Simulation summary

Calculations on Mo3Ru5(11-20) (space group No. 187) (t_film = 5.5 Å) with hybrid DFT (HSE06) yield a work function Φ of 4.44 eV.
Calculations on Y2RuIn3(10-10) (space group No. 194) (t_film = 15.0 Å) with TASK yield a work function Φ of 3.00 eV.